NdTiTaO₆ [C2, No. 5] by r²SCANh -> energy above competing phases 30 meV/atom
FeInGa₂ [P2₁/c, No. 14], temperature: 300, bands: hse06, carriers: holes, doping: 19 by r²SCAN's bands fitted to HSE06's (with spin-orbit coupling) -> band gap of the bands used, in HSE06 with spin-orbit coupling 0.81 eV
SrThV2O8 [I-4], temperature: 300 by Boltzmann equation in the hybrid HSE06 -> mean lattice thermal conductivity in HSE06 at 300 K 3.22 W/(m K), lattice thermal conductivity in its worst direction at 300 K by the Boltzmann equation in HSE06 2.60 W/(m K), ratio of the best direction's lattice thermal conductivity to the worst's at 300 K by the Boltzmann equation in HSE06 1.36, mean width of the phonons, as a share of their frequency, in HSE06 at 300 K 2.2 %, share of the lattice thermal conductivity that is tunnelling between modes at 300 K by the Boltzmann equation in HSE06 10.67 %
BaGa2As2 [P63/mmc], temperature: 300 by Boltzmann equation in PET-MAD, on a structure that the potential relaxed and DFT didn't -> mean lattice thermal conductivity at 300 K by the Boltzmann equation in a learned potential 4.84 W/(m K), lattice thermal conductivity in its best direction at 300 K by the Boltzmann equation in a learned potential 5.21 W/(m K), lattice thermal conductivity in its worst direction at 300 K by the Boltzmann equation in a learned potential 4.10 W/(m K), ratio of the best direction's lattice thermal conductivity to the worst's at 300 K by the Boltzmann equation in a learned potential 1.27, mean lattice thermal conductivity with one isotope of each element at 300 K by the Boltzmann equation in a learned potential 4.89 W/(m K), mean width of the phonons, as a share of their frequency, at 300 K by the Boltzmann equation in a learned potential 1.40 %
MgTiRuS₄ [Imma, No. 74], (110)-oriented surface by r2SCAN (remark: perhaps lowered by a distortion) -> surface energy 0.61 J/m²
ScMoBC [Cmcm, No. 63] by anisotropic Eliashberg theory in r²SCAN -> superconducting temperature by anisotropic Eliashberg theory in r2SCAN 0.0 K
SOF₂ (thionyl difluoride) [P2₁, No. 4], (201̄)-oriented surface by r²SCAN+rVV10 -> surface energy 0.11 J/m²
TiV₂O₃ [P3̄m1, No. 164], (011̄1)-oriented surface by r2SCAN -> surface energy 1.45 J/m²